{"formula": "hydroxylated m-ZrO₂(1̄11) at a bridging OH coverage of 4.5 nm⁻²", "case": "surface Zr atom (bonded to 6 O, and to Se of the adsorbate; 1.7 Å below the adsorbate-free surface's top heavy atom) beside reacted H2Se (split into HSe (on Zr) and H (on O)), 0.75 nm⁻² coverage", "xc": "r2SCAN+rVV10", "remark": "other products may be lower", "shortest Zr-O bond distance [angstrom]": 2.08, "Zr-O bond length (max) [angstrom]": 2.29, "Zr–Se bond length to the adsorbate [angstrom]": 2.77}
{"formula": "amorphous In-Ga-O with In:Ga = 1:5", "case": "In atom (with a share of the trapped electrons; neighbours O at 2.16, 2.16, 2.22 and 2.35 Å; nearest metal Ga at 2.66 Å; 5.17 Å from the defect) at interstitial H (charge -1; as a hydroxyl; nearest metals Ga at 2.5 Å, In at 2.7 Å, Ga at 2.7 Å, Ga at 2.9 Å and Ga at 2.9 Å)", "xc": "r2SCAN ΔSCF", "remark": "not checked against measurements; a learned potential made the glass; metals trap two of the electrons, and in HSE06 such forms are almost never as stable as charge +1; without the cell's charged background, about 0.2 eV higher per unit of positive charge", "core-electron binding energy shift ΔCEBE of In 3d from the In mean in the defect-free film [eV]": -0.36}
{"formula": "elementary reaction cyclo[CH₂CH₂CH₂CH₂CH₂]_ads → cyclo[CH₂CH₂CH₂CH₂CH]_ads + H_ads over Si/Ti-terminated C54-type TiSi₂(131) (axis setting a < b < c)", "xc": "rev-vdW-DF2", "remark": "this method missed its lab check", "energy barrier for the surface reaction from the adsorbed initial state [eV]": 0.73, "apparent activation energy relative to the gas-phase reactant [eV]": -0.06}
{"formula": "the aqueous cleavage of the Hf-N bond of HfF3-NH2 (a cluster model of the oxidised surface of a nitride of Hf) by HF2⁻", "case": "3 further explicit waters, etchant at 1 mol/L, a path on which the metal first binds the new group", "xc": "ωB97M-V/C-PCM//B3LYP-D4", "remark": "this method missed its lab check; the change with temperature is unreliable; the metal has fewer neighbors than in many solids, so may react far more easily than its film; the metal may hold too few waters; ωB97M-V's barriers on metals are below measured ones", "log10(k_Eyring/s⁻¹) per bond at 80 °C with 1 mol/L etchant": 7.0}
{"formula": "CH₃OH* dissociation into CH₃O* + H* on the Rh(111) surface at an acac coverage of 1.9 nm⁻²", "case": "1.57 nm² cell, acac: acetylacetonate", "xc": "RPBE//rev-vdW-DF2", "remark": "not checked against measurements", "reaction energy for separately adsorbed reactants and products [eV]": 0.22}
{"formula": "zinc-blende GaAs", "sg": "F-43m", "case": "O on As's site next to interstitial H, charge +2, Cs symmetry, local vibrational mode: the 2nd highest of 5, a bend or wag of H across its bond to O", "xc": "HSE06 at r2SCAN's lattice", "harmonic mode frequency ω (64-site supercell, Brillouin zone sampled at one point) [cm^-1]": 1032}
{"formula": "(CH₃)₂NNH₂* → CH₃N(CH₂)NH₂* + H* step on the (0001) facet of Ru precovered with 1.3 DMPD per nm²", "case": "1.59 nm² cell, dmpd: 2,4-dimethylpentadienyl", "xc": "rev-vdW-DF2", "remark": "this method missed its lab check on clean surfaces' barriers; the clean surface's cell may differ in width", "transition-state energy relative to that on the clean surface, both referenced to the gas phase [eV]": 0.38}
{"formula": "ZnTe", "sg": "F4̄3m, no. 216", "case": "Cd on Zn's site at the perfect screw dislocation, Burgers vector 1/2⟨110⟩, line along ⟨110⟩, lowest-energy core found, one defect per 17.3 Å of dislocation line", "xc": "HSE06 on r2SCAN geometries", "remark": "the same calculation in r2SCAN missed its lab check in Si", "defect–dislocation binding energy for q = 0, positive for attraction [eV]": 0.20}
{"formula": "substitutional Si_(1−x)Mn_x (Fd-3m, x = 3.12%, [Mn] = 1.5×10²¹ cm⁻³)", "case": "neutral dopants in a periodic supercell, undoped r2SCAN lattice parameters, without SOC", "xc": "LAK on r2SCAN geometries", "remark": "not checked against measurements; its carriers are neither clearly free nor bound; the valence band edge is ill-defined", "computed mean energy of the majority-spin Mn d level in the gap above the valence band edge [eV]": 0.37, "computed bottom of the Mn d level in the majority-spin channel within the bandgap, relative to the valence band maximum [eV]": 0.14, "computed upper band edge of the in-gap Mn d level (majority spin) above the VB edge [eV]": 0.89, "fractional occupation of the majority-spin Mn d level within the gap [%]": 52, "fraction on Mn of the majority-spin Mn d level in the gap [%]": 35}
{"formula": "breaking of the Al-O bond by HF(aq) in aluminum silicate modeled as the cluster Al(OH)₂(H₂O)-OSi(OH)₃", "case": "3 additional explicit waters, etchant concentration 1 mol/L, via initial coordination of the entering group to the metal", "xc": "B3LYP-D4/C-PCM", "remark": "this method missed its lab check; the metal has fewer neighbors than in many solids, so may react far more easily than its film; the metal may hold too few waters; ωB97M-V's barriers on metals are below measured ones; forms with a further bridge, which can be much lower, were left out", "free energy rise between the two structures that determine the ωB97M-V barrier (25 °C) [kJ/mol]": 49.0}
{"formula": "interstitial F in the subsurface of Al-terminated Al₃Ti(110)", "case": "fluorine overlayer of 5.7 atoms/nm² (4 per cell), most loosely bound atom at its most stable interstitial site 2.15–5 Å deep, others left adsorbed", "xc": "rev-vdW-DF2", "vertical offset of F above the highest atoms of the clean substrate [angstrom]": -3.63, "r(F–nearest Al) [angstrom]": 1.93, "r(F–nearest Ti) [angstrom]": 2.12, "r(F···F) to the closest other F in the layer [angstrom]": 5.14, "net Bader charge of F [e]": -1.05}
{"formula": "short-circuited TiN(111)/Pca2_1-ZrO₂(001)/TiN(111) heterostructure with each electrode terminated by its Ti plane", "case": "8 cation planes thick, rock-salt TiN strained to fit the film, abrupt single-domain model, polarization counted from cubic fluorite, with 1 O added for each outermost cation at its top interface", "xc": "RPBE on r2SCAN+rVV10 geometries", "remark": "not checked against measurements; such voltages were far off in lab checks, mostly with the wrong sign", "built-in voltage (ΦBn,top − ΦBn,bottom)/q at D = 0 [V]": 0.47}
{"formula": "Cl_O-doped Zn₂SnO₄ (P₄₁₂₂) at 3.12% site fraction, 1.5×10²¹ Cl/cm³", "case": "periodic array of neutral dopants, site beside 3 Zn and 1 Sn, at the undoped r2SCAN lattice, site symmetry 1, no SOC", "xc": "r2SCAN meta-GGA", "remark": "not checked against measurements", "change in energy with doping of the lowest level arising from valence band edge splitting [eV]": -0.140, "lowest-sublevel spectral weight of the split valence band edge Ev [%]": 18, "doping shift ΔEv of the second-lowest-energy component of the split VB edge [eV]": -0.059, "weight of the second-lowest split VBM level in the spectral function [%]": 39, "doping-induced shift of the third-lowest level into which the valence band edge splits [eV]": 0.018, "spectral weight of the third-lowest split valence-band-edge level [%]": 33}
{"formula": "amorphous In-Ga-Zn-O (In:Ga:Zn = 3:2:1)", "case": "O atom (bonded to 1 In, 1 Ga and 1 Zn at 1.84 to 2.07 Å), defect-free quenched configuration #6", "xc": "HSE06 on r2SCAN geometries", "remark": "such values missed their lab check; a learned potential made the glass", "oxygen-17 quadrupolar coupling C_Q [MHz]": 3.98}
{"formula": "surface dissociation step CH₃NC* + * → CH₂NC* + H* on Al/Ru-terminated RuAl(110)", "xc": "optB88-vdW//rev-vdW-DF2", "remark": "not checked against measurements", "reaction energy for separately adsorbed reactants and products [eV]": 0.31}
{"formula": "sliding vdW homobilayer of GaS (0° twist, initial stacking AbbA BccB, final stacking AbbA CaaC)", "case": "ε_biaxial = +2%, registry given bottom first, anions in caps", "xc": "r2SCAN+rVV10", "remark": "not checked against measurements", "2D elastic tensor component C11 of one layer [N/m]": 84.3, "2D elastic tensor component C12 of one layer [N/m]": 17.8}
{"formula": "the gas-phase protolysis MoCl3I2 + HI → MoCl2I3 + HCl", "xc": "CCSD(T)//ωB97X-D3(BJ)", "remark": "the same calculation in ωB97M-V missed its lab check on transition metals' reaction enthalpies", "enthalpy of reaction at 298 K [kJ/mol]": -13.4}
{"formula": "amorphous In-Zn-O with In:Zn = 2:1", "case": "In atom (bonded to 6 O at 2.04 to 2.48 Å), defect-free quenched configuration #8", "xc": "HSE06 on r2SCAN geometries", "remark": "such values missed their lab check, which had only other elements; a learned potential made the glass", "quadrupole coupling constant C_Q of ¹¹⁵In [MHz]": 147}
{"formula": "diffusion of the Si self-interstitial along the (211) twin boundary in C11b WSi2", "xc": "GGA-PBEsol", "remark": "not checked against measurements", "E_segr vs the same defect in bulk WSi₂ (<0 = bound) [eV]": -3.98}
{"formula": "diffusion of the B interstitial or interstitialcy along the Σ3 (112)[1-10] symmetric tilt grain boundary in diamond-cubic Si", "case": "net charge +1 e", "xc": "DD-PBE0", "remark": "not checked against measurements; no finite-size charge correction", "migration barrier along [11̄0] [eV]": 1.47, "migration barrier along [111̄] [eV]": 1.65, "lowest-direction migration energy relative to bulk [eV]": 0.65}
{"formula": "OH/H-terminated Ge(100)-(2×1) (one of each per dimer, all OH on the same side of the dimer row)", "case": "Br atom (no bond to the surface; accepting 2 H bonds from O) of reacted HBr (split into Br (with no bond to the surface) and H (on O)), 0.78 nm⁻² coverage", "xc": "HSE06 ΔSCF on r2SCAN+rVV10 geometries", "remark": "not checked against measurements; other products may be lower", "Br 3d5/2 BE shift (reference: Br attached to H in HBr vapor) [eV]": -4.97}
{"formula": "a regular Si-O bond near the interface of amorphous SiO2 on β-Ga2O3(-201)", "case": "1.7 Å into the amorphous SiO2 from interface 1, total charge 0, reaction: Si-O + H2 → Si-H + H-O", "xc": "r2SCAN + harmonic transition-state theory", "remark": "one path at one site in one model; the bonds that change differ from those named; an end point may not be fully relaxed; more than one step, with one saddle converged; only H's modes are counted; no tunnelling; not checked against measurements", "reverse-rate isotope ratio, H over D, at T = 125 °C": 1.6, "reverse-rate isotope ratio, H over D, at T = 400 °C": 1.5}
{"formula": "Ir", "sg": "Fm-3m", "case": "cleavage through a sheet of Ni on Ir sites in the (111) plane, 3.91 Ni per nm² or 1 per 4 primitive cells of the plane, neutral cell, cut between atomic planes 2.22 Å apart", "xc": "r2SCAN+rVV10 on r2SCAN geometries", "remark": "the same calculation in r2SCAN missed its lab check; r2SCAN probably overstates the clean faces' magnetism", "relaxed ΔW_sep per Ni atom (bulk-to-surface E_seg, negative if embrittling) [eV]": -0.01, "relative change in relaxed work of separation with respect to the pure crystal [%]": -0.1}
{"formula": "cubic In₂O₃", "case": "indium-site zinc adjacent to indium-site gallium (ZnIn–GaIn), charge 0, spin 1/2, on the In site with 6 O at a mean 2.18 Å and the In site with 6 O at a mean 2.19 Å, about C1 symmetry, nucleus: Zn with 5 O at 2.00 to 2.30 Å, part of the defect, 2.66 Å from the atom with the most spin", "xc": "HSE06 hybrid DFT", "remark": "a lower, rearranged state exists; the isotropic part lacks core polarization", "⁶⁷Zn Fermi contact parameter a [MHz]": -16.7, "b(⁶⁷Zn) (hyperfine convention A∥ = a + 2b) [MHz]": 1.14}
{"formula": "one Se atom on free-standing graphene with a six-carbon vacancy (one hexagon) functionalized with 6 H atoms, one per rim carbon", "xc": "r2SCAN+rVV10", "remark": "not checked against measurements; roughly relaxed, and needn't be a minimum or a saddle", "energy relative to the isolated atom, pinned at the widest channel's narrowest point [eV]": 2.30}
{"formula": "N₂ on GaN(0001) with the top Ga atoms 75% NH₂- and 25% NH₃-covered", "case": "adsorbed without dissociation, 0.95/nm²", "xc": "r2SCAN+rVV10", "remark": "the slab has an unscreened polarization field", "energy cost of deforming the surface to its adsorbed geometry [eV]": 0.00, "adsorbate distortion energy [eV]": 0.00, "interaction term of the adsorption energy, with adsorbate and surface in their deformed geometries [eV]": -0.11, "nonlocal vdW term of the adsorption energy [eV]": -0.08, "ΔE_ZPE on adsorption [eV]": 0.01, "top harmonic vibrational wavenumber of the adsorbate [cm^-1]": 2427}
{"formula": "clean amorphous HfO₂ after replacing O with 2 F at 10.0 nm⁻²", "case": "recoil ejection of HfF from the surface, outward-normal kick to the whole HfF group incl. shared ligands, 3 Hf-O, 2 Hf-F and 1 F-Hf bonds to the surface, Hf 3.39 Å below the highest atom, 1.19 nm² cell, 0 K, one trajectory, 18.36 eV recoil", "xc": "r2SCAN molecular dynamics", "remark": "may be off, as the trajectory didn't conserve energy well; a learned potential made the glass", "potential energy change ΔV at 330.32 fs along the trajectory [eV]": 12.07, "potential energy change ΔV at 363.22 fs along the trajectory [eV]": 12.25}
{"formula": "non-crystalline InGaZnO₄", "case": "one N2 molecule, most favorable site in one cell, center to nearest glass atom 2.12 Å before insertion, shortest contact after insertion 2.06 Å for N–Zn, no thermal motion", "xc": "r2SCAN+rVV10", "remark": "a learned potential made the glass; bonds of the glass change", "overall charge on the molecule by Bader partitioning [e]": -0.12, "intramolecular bond distance [angstrom]": 1.115, "maximum atomic displacement of the glass [angstrom]": 0.91, "ΔE_strain of the amorphous host [eV]": 0.51}
{"formula": "Nb", "sg": "Im-3m", "case": "V migration by the vacancy mechanism, path: the lowest for long-range travel, on Nb's site, paired with a vacancy of Nb", "xc": "GGA-PBEsol", "remark": "an unconfirmed saddle", "migration barrier Em [eV]": 0.88}
{"formula": "α-Al₂O₃(0001) bearing 15.3 bridging OH per nm² (hydroxylated)", "case": "reaction O-H* + Y(MeCp)3 → O-Y(MeCp)2* + MeCpH (first ligand exchange), periodic cell with a 1.37 nm² cross section", "xc": "r2SCAN+rVV10", "E_HOMO − E_vac of the slab before the reaction step [eV]": -5.57, "vacuum-referenced LUMO level of the slab prior to the reaction [eV]": -0.60, "Δμ⊥ per cell (TS minus unreacted surface, positive toward vacuum) [e Å]": -0.22, "Hirshfeld charge at the TS geometry of the H atom taking part in the reaction [e]": 0.06}
{"formula": "regular Si atom (as a self-trapping site) near the interface of HfO2/SiO2 on Si(001) (model 2)", "case": "0.5 Å into the amorphous HfO2 from interface 2, the first interface of SiO2 with HfO2, at a site bonded to 4 O, Fermi level at the VBM of Si", "xc": "r2SCAN meta-GGA", "remark": "one site in one model; not checked against measurements", "formation energy of the 0 charge state from the as-built neutral site [eV]": 0.00}
{"formula": "amorphous Ga-Zn oxide (Ga:Zn = 1:5)", "case": "O atom (of a hydroxyl; neighbours Zn at 1.94 Å (which has 4 O), Zn at 2.08 Å (4 O), Zn at 2.12 Å (4 O); H at 0.967 Å; 0.97 Å from the defect) at interstitial H (charge +1; as a hydroxyl; nearest metals Zn at 2.4 Å, Zn at 2.6 Å, Zn at 2.6 Å, Zn at 2.6 Å and Zn at 2.7 Å), 1 eV broadening, energy scale calibrated to ZnO's measured peak", "xc": "LAK with a full core hole on r2SCAN geometries", "remark": "such values missed their lab check; a learned potential made the glass", "O K-edge onset energy (σ = 0.25 Mb) [eV]": 533.52, "absorption-weighted mean photon energy ⟨E⟩ at the O K edge from 528 to 548 eV [eV]": 539.43, "oxygen K-edge absorption peak energy (1st of 3 peaks) [eV]": 535.2, "energy of the 2nd of 3 maxima in the oxygen K-edge X-ray absorption spectrum [eV]": 537.9, "E_peak (O K-edge absorption, peak 3 of 3) [eV]": 545.0}